First-principles data

Formula	System	Theory	Remark	Result
non-crystalline In–Ga–Zn oxide with [In]:[Ga]:[Zn] = 3:1:2	O atom (bonded to 1 In and 3 Zn; 3.94 Å from the defect) at an O vacancy (charge +2; the missing O was bonded to 2 In, 1 Ga and 1 Zn; nearest metals In at 2.0 Å, Ga at 2.1 Å, In at 2.6 Å, Zn at 2.8 Å and Zn at 3.2 Å)	r2SCAN	not checked against measurements; a learned potential made the glass; includes a lasting rearrangement of the glass; without the cell's charged background, about 0.2 eV higher per unit of positive charge; with the core hole its sign may differ	initial-state O 1s binding energy relative to the average for oxygen in the defect-free film 0.11 eV; defect-induced initial-state shift in the O 1s binding energy of the same atom 0.23 eV
amorphous In-Zn-O with In:Zn = 1:3	O atom (bonded to 1 In and 3 Zn; 3.63 Å from the defect) at interstitial H (charge +1; as a hydroxyl; nearest metals Zn at 2.4 Å, Zn at 2.5 Å, In at 2.6 Å, In at 2.9 Å and Zn at 2.9 Å)	r2SCAN	not checked against measurements; a learned potential made the glass; includes a lasting rearrangement of the glass; without the cell's charged background, about 0.2 eV higher per unit of positive charge; with the core hole its sign may differ	initial-state O 1s binding energy relative to the average for oxygen in the defect-free film 0.16 eV; defect-induced initial-state shift in the O 1s binding energy of the same atom 0.20 eV
amorphous In-Ga oxide (In:Ga = 1:1)	O atom (bonded to 1 In and 2 Ga; 3.46 Å from the defect) at an O vacancy with one H 2.5 Å away (charge -1; as H on metal; the missing O was bonded to 3 In; the metals nearest to the vacant site are In at 1.6 Å, In at 1.9 Å, In at 2.2 Å, Ga at 3.2 Å and In at 3.5 Å)	r2SCAN	not checked against measurements; a learned potential made the glass; metals trap two of the electrons, and in HSE06 such forms are almost never as stable as charge +1; without the cell's charged background, about 0.2 eV higher per unit of positive charge; with the core hole its sign may differ	initial-state O 1s binding energy relative to the average for oxygen in the defect-free film 0.44 eV; defect-induced initial-state shift in the O 1s binding energy of the same atom -0.01 eV
non-crystalline In–Ga–Zn oxide with [In]:[Ga]:[Zn] = 1:1:4	O atom (bonded to 2 In and 2 Zn; 2.79 Å from the defect) at an O vacancy with one H 3.6 Å away (charge -1; as H on metal; the missing O was bonded to 2 In and 2 Zn; the metals nearest to the vacant site are In at 1.8 Å, In at 2.1 Å, Zn at 2.3 Å, Zn at 2.4 Å and In at 3.5 Å)	r2SCAN	not checked against measurements; a learned potential made the glass; it may ionize in a larger cell; metals trap two of the electrons, and in HSE06 such forms are almost never as stable as charge +1; without the cell's charged background, about 0.2 eV higher per unit of positive charge; with the core hole its sign may differ	initial-state O 1s binding energy relative to the average for oxygen in the defect-free film -0.64 eV; defect-induced initial-state shift in the O 1s binding energy of the same atom -0.29 eV
amorphous In-Ga-O with In:Ga = 1:2	O atom (of a hydroxyl; neighbours Ga at 1.85 Å (which has 4 O), In at 2.20 Å (6 O); H at 1.003 Å; 1.0 Å from the defect) at interstitial H (charge +1; as a hydroxyl; nearest metals Ga at 2.4 Å, Ga at 2.5 Å, In at 2.6 Å, Ga at 2.9 Å and In at 3.3 Å)	r2SCAN	not checked against measurements; a learned potential made the glass; includes a lasting rearrangement of the glass; without the cell's charged background, about 0.2 eV higher per unit of positive charge; with the core hole its sign may differ	initial-state O 1s binding energy relative to the average for oxygen in the defect-free film 0.18 eV; defect-induced initial-state shift in the O 1s binding energy of the same atom -0.10 eV
amorphous Ga-Zn-O with Ga:Zn = 2:1	O atom (bonded to 2 Ga and 1 Zn; 2.80 Å from the defect) at interstitial H (charge -1; as a hydroxyl; nearest metals Ga at 2.4 Å, Zn at 2.5 Å, Ga at 2.7 Å, Zn at 2.8 Å and Ga at 2.9 Å)	r2SCAN	not checked against measurements; a learned potential made the glass; metals trap two of the electrons; includes a lasting rearrangement of the glass; without the cell's charged background, about 0.2 eV higher per unit of positive charge; with the core hole its sign may differ	initial-state O 1s binding energy relative to the average for oxygen in the defect-free film -0.28 eV; defect-induced initial-state shift in the O 1s binding energy of the same atom -0.30 eV
amorphous In-Ga-O with In:Ga = 1:5	O atom (bonded to 3 Ga; 2.54 Å from the defect) at an O vacancy holding two H (charge +2; as one H on metal and a hydroxyl; the missing O was bonded to 3 Ga; nearest metals Ga at 1.9 Å, Ga at 2.2 Å, Ga at 2.3 Å, In at 3.5 Å and Ga at 3.7 Å)	r2SCAN	not checked against measurements; a learned potential made the glass; without the cell's charged background, about 0.2 eV higher per unit of positive charge; with the core hole its sign may differ	initial-state O 1s binding energy relative to the average for oxygen in the defect-free film 0.81 eV; defect-induced initial-state shift in the O 1s binding energy of the same atom 0.93 eV
amorphous In-Ga oxide (In:Ga = 2:1)	O atom (bonded to 3 In and 1 Ga; 2.67 Å from the defect) at interstitial H (charge -1; as H on metal; nearest metals In at 2.0 Å, In at 2.0 Å, Ga at 3.0 Å, Ga at 3.2 Å and In at 3.5 Å)	r2SCAN	not checked against measurements; a learned potential made the glass; usually not the lowest form at this charge; includes a lasting rearrangement of the glass; without the cell's charged background, about 0.2 eV higher per unit of positive charge; with the core hole its sign may differ	initial-state O 1s binding energy relative to the average for oxygen in the defect-free film -0.36 eV; defect-induced initial-state shift in the O 1s binding energy of the same atom -0.01 eV
amorphous In-Ga-Zn oxide (In:Ga:Zn = 2:1:2)	O atom (bonded to 1 In and 3 Zn; 2.99 Å from the defect) at an O vacancy with one H 2.9 Å away (charge -1; as H on metal; the missing O was bonded to 2 Ga and 1 Zn; the metals nearest to the vacant site are In at 2.1 Å, In at 2.1 Å, Zn at 2.2 Å, Zn at 3.3 Å and Ga at 3.4 Å)	r2SCAN	not checked against measurements; a learned potential made the glass; it may ionize in a larger cell; metals trap two of the electrons, and in HSE06 such forms are almost never as stable as charge +1; includes a lasting rearrangement of the glass; without the cell's charged background, about 0.2 eV higher per unit of positive charge; with the core hole its sign may differ	initial-state O 1s binding energy relative to the average for oxygen in the defect-free film 0.04 eV; defect-induced initial-state shift in the O 1s binding energy of the same atom 0.31 eV
amorphous Ga-Zn-O with Ga:Zn = 1:1	O atom (bonded to 2 Ga and 1 Zn; 3.66 Å from the defect) at interstitial H (charge +1; as a hydroxyl; nearest metals Ga at 2.4 Å, Ga at 2.5 Å, Zn at 2.8 Å, Zn at 2.8 Å and Ga at 3.0 Å)	r2SCAN	not checked against measurements; a learned potential made the glass; without the cell's charged background, about 0.2 eV higher per unit of positive charge; with the core hole its sign may differ	initial-state O 1s binding energy relative to the average for oxygen in the defect-free film 0.44 eV; defect-induced initial-state shift in the O 1s binding energy of the same atom 0.24 eV
amorphous In-Ga-Zn oxide (In:Ga:Zn = 3:2:1)	O atom (bonded to 2 In and 1 Ga; 2.74 Å from the defect) at interstitial H (charge -1; as a hydroxyl; nearest metals Ga at 2.4 Å, Ga at 2.5 Å, In at 2.6 Å, In at 2.9 Å and Ga at 3.3 Å)	r2SCAN	not checked against measurements; a learned potential made the glass; metals trap two of the electrons, and in HSE06 such forms are almost never as stable as charge +1; without the cell's charged background, about 0.2 eV higher per unit of positive charge; with the core hole its sign may differ	initial-state O 1s binding energy relative to the average for oxygen in the defect-free film -0.17 eV; defect-induced initial-state shift in the O 1s binding energy of the same atom 0.63 eV
amorphous In-Ga-Zn oxide (In:Ga:Zn = 3:1:1)	O atom (bonded to 3 In; 2.87 Å from the defect) at an O vacancy holding two H (charge 0; as two H on metals; the missing O was bonded to 1 In and 2 Ga; nearest metals Ga at 2.0 Å, Ga at 2.2 Å, In at 2.7 Å, In at 3.4 Å and In at 3.6 Å)	r2SCAN	not checked against measurements; a learned potential made the glass; with the core hole its sign may differ	initial-state O 1s binding energy relative to the average for oxygen in the defect-free film -0.38 eV; defect-induced initial-state shift in the O 1s binding energy of the same atom -0.18 eV
non-crystalline In–Ga–Zn oxide with [In]:[Ga]:[Zn] = 1:3:6	O atom (bonded to 1 Ga and 3 Zn; 2.83 Å from the defect) at an O vacancy holding one H (charge -1; as H on metal; the missing O was bonded to 2 Ga and 2 Zn; nearest metals Zn at 1.8 Å, Zn at 2.2 Å, Ga at 2.7 Å, Ga at 3.1 Å and Ga at 3.4 Å)	r2SCAN	not checked against measurements; a learned potential made the glass; it may ionize in a larger cell; metals trap two of the electrons, and in HSE06 such forms are almost never as stable as charge +1; without the cell's charged background, about 0.2 eV higher per unit of positive charge; with the core hole its sign may differ	initial-state O 1s binding energy relative to the average for oxygen in the defect-free film -0.23 eV; defect-induced initial-state shift in the O 1s binding energy of the same atom -0.19 eV
amorphous In-Ga-Zn oxide (In:Ga:Zn = 2:3:1)	O atom (bonded to 1 In and 2 Ga; to 2 In and 1 Ga without the defect; 3.57 Å from the defect) at an O vacancy (charge +2; the missing O was bonded to 1 In and 2 Ga; nearest metals In at 1.9 Å, Ga at 2.5 Å, Ga at 2.6 Å, Ga at 3.0 Å and Ga at 3.3 Å)	r2SCAN	not checked against measurements; a learned potential made the glass; without the cell's charged background, about 0.2 eV higher per unit of positive charge; with the core hole its sign may differ	initial-state O 1s binding energy relative to the average for oxygen in the defect-free film -0.27 eV; defect-induced initial-state shift in the O 1s binding energy of the same atom 0.42 eV
In$_{2}$O$_{3}$ with an amorphous structure	O atom (bonded to 3 In; 3.14 Å from the defect) at interstitial H (charge +1; as a hydroxyl; nearest metals In at 2.6 Å, In at 2.7 Å, In at 2.8 Å, In at 2.9 Å and In at 2.9 Å)	r2SCAN	not checked against measurements; a learned potential made the glass; without the cell's charged background, about 0.2 eV higher per unit of positive charge; with the core hole its sign may differ	initial-state O 1s binding energy relative to the average for oxygen in the defect-free film -0.08 eV; defect-induced initial-state shift in the O 1s binding energy of the same atom 0.06 eV
amorphous In-Zn-O with In:Zn = 2:1	O atom (bonded to 4 In; 3.21 Å from the defect) at an O vacancy holding one H (charge -1; as H on metal; the missing O was bonded to 3 In; nearest metals In at 1.8 Å, In at 2.0 Å, In at 3.0 Å, In at 3.5 Å and Zn at 3.5 Å)	r2SCAN	not checked against measurements; a learned potential made the glass; it may ionize in a larger cell; metals trap two of the electrons, and in HSE06 such forms are almost never as stable as charge +1; includes a lasting rearrangement of the glass; without the cell's charged background, about 0.2 eV higher per unit of positive charge; with the core hole its sign may differ	initial-state O 1s binding energy relative to the average for oxygen in the defect-free film -0.07 eV; defect-induced initial-state shift in the O 1s binding energy of the same atom -0.27 eV
non-crystalline In–Ga–Zn oxide with [In]:[Ga]:[Zn] = 1:4:1	O atom (neighbours Ga at 1.85 Å (which has 4 O), Ga at 2.01 Å (5 O), In at 2.04 Å (6 O)), defect-free, quenched sample 7	r2SCAN	not checked against measurements; a learned potential made the glass	initial-state O 1s binding energy relative to the average for oxygen in the defect-free film -0.36 eV
amorphous Ga-Zn-O with Ga:Zn = 5:1	O atom (bonded to 3 Ga; 2.79 Å from the defect) at an O vacancy holding two H (charge +2; as one H on metal and a hydroxyl; the missing O was bonded to 3 Ga; nearest metals Ga at 1.8 Å, Ga at 2.0 Å, Ga at 2.2 Å, Ga at 3.1 Å and Zn at 3.6 Å)	r2SCAN	not checked against measurements; a learned potential made the glass; without the cell's charged background, about 0.2 eV higher per unit of positive charge; with the core hole its sign may differ	initial-state O 1s binding energy relative to the average for oxygen in the defect-free film 0.10 eV; defect-induced initial-state shift in the O 1s binding energy of the same atom 0.21 eV
non-crystalline In–Ga–Zn oxide with [In]:[Ga]:[Zn] = 2:1:1	O atom (bonded to 2 In and 1 Ga; 3.79 Å from the defect) at an O vacancy with one H 3.1 Å away (charge -1; as H on metal; the missing O was bonded to 1 Ga and 2 Zn; the metals nearest to the vacant site are Zn at 1.6 Å, Ga at 1.6 Å, Zn at 2.2 Å, Zn at 2.6 Å and In at 3.3 Å)	r2SCAN	not checked against measurements; a learned potential made the glass; the structure isn't a minimum in HSE06; it may ionize in a larger cell; metals trap two of the electrons, and in HSE06 such forms are almost never as stable as charge +1; without the cell's charged background, about 0.2 eV higher per unit of positive charge; with the core hole its sign may differ	initial-state O 1s binding energy relative to the average for oxygen in the defect-free film -0.11 eV; defect-induced initial-state shift in the O 1s binding energy of the same atom -0.08 eV
amorphous InGaZnO4 (cooled at 270 K/ps)	O atom (bonded to 2 In and 1 Ga; 3.28 Å from the defect) at an O vacancy with one H 3.0 Å away (charge -1; as H on metal; the missing O was bonded to 1 In, 1 Ga and 1 Zn; the metals nearest to the vacant site are Zn at 1.6 Å, In at 2.0 Å, Ga at 2.5 Å, Zn at 3.1 Å and Zn at 3.5 Å)	r2SCAN	not checked against measurements; a learned potential made the glass; it may ionize in a larger cell; metals trap two of the electrons, and in HSE06 such forms are almost never as stable as charge +1; includes a lasting rearrangement of the glass; without the cell's charged background, about 0.2 eV higher per unit of positive charge; with the core hole its sign may differ	initial-state O 1s binding energy relative to the average for oxygen in the defect-free film 0.10 eV; defect-induced initial-state shift in the O 1s binding energy of the same atom 0.30 eV
amorphous In-Zn-O with In:Zn = 1:5	O atom (bonded to 2 In and 2 Zn; 2.99 Å from the defect) at interstitial H (charge -1; as H on metal; nearest metals In at 1.8 Å, Zn at 2.7 Å, In at 2.8 Å, Zn at 2.9 Å and Zn at 2.9 Å)	r2SCAN	not checked against measurements; a learned potential made the glass; usually not the lowest form at this charge; includes a lasting rearrangement of the glass; without the cell's charged background, about 0.2 eV higher per unit of positive charge; with the core hole its sign may differ	initial-state O 1s binding energy relative to the average for oxygen in the defect-free film -0.12 eV; defect-induced initial-state shift in the O 1s binding energy of the same atom 0.07 eV
amorphous In-Zn-O with In:Zn = 1:2	O atom (bonded to 1 In and 3 Zn; 2.87 Å from the defect) at an O vacancy holding one H (charge +1; as H on metal; the missing O was bonded to 3 In and 2 Zn; nearest metals Zn at 1.9 Å, In at 2.1 Å, In at 2.5 Å, In at 2.7 Å and Zn at 2.7 Å)	r2SCAN	not checked against measurements; a learned potential made the glass; without the cell's charged background, about 0.2 eV higher per unit of positive charge; with the core hole its sign may differ	initial-state O 1s binding energy relative to the average for oxygen in the defect-free film 0.43 eV; defect-induced initial-state shift in the O 1s binding energy of the same atom 0.20 eV
non-crystalline In–Ga–Zn oxide with [In]:[Ga]:[Zn] = 1:2:1	O atom (bonded to 2 Ga and 1 Zn; 3.24 Å from the defect) at an O vacancy holding one H (charge -1; as H on metal; the missing O was bonded to 2 Ga and 1 Zn; nearest metals Ga at 1.4 Å, Ga at 2.1 Å, Zn at 2.6 Å, Ga at 2.9 Å and Ga at 3.1 Å)	r2SCAN	not checked against measurements; a learned potential made the glass; it may ionize in a larger cell; metals trap two of the electrons, and in HSE06 such forms are almost never as stable as charge +1; without the cell's charged background, about 0.2 eV higher per unit of positive charge; with the core hole its sign may differ	initial-state O 1s binding energy relative to the average for oxygen in the defect-free film -0.07 eV; defect-induced initial-state shift in the O 1s binding energy of the same atom 0.05 eV
non-crystalline In–Ga–Zn oxide with [In]:[Ga]:[Zn] = 4:1:1	O atom (bonded to 3 In and 1 Zn; 2.67 Å from the defect) at interstitial H (charge +1; as a hydroxyl; nearest metals Zn at 2.4 Å, Ga at 2.5 Å, In at 2.6 Å, In at 2.8 Å and In at 2.9 Å)	r2SCAN	not checked against measurements; a learned potential made the glass; without the cell's charged background, about 0.2 eV higher per unit of positive charge; with the core hole its sign may differ	initial-state O 1s binding energy relative to the average for oxygen in the defect-free film 0.02 eV; defect-induced initial-state shift in the O 1s binding energy of the same atom -0.01 eV